Calculated properties

AgCoS2 [I-42d] | r2SCAN | D_calc: 4.87 g/cc | crystal binding energy relative to isolated atoms: 3.64 eV per atom | electronic density of states at the Fermi level N(EF): 0.652 per eV per atom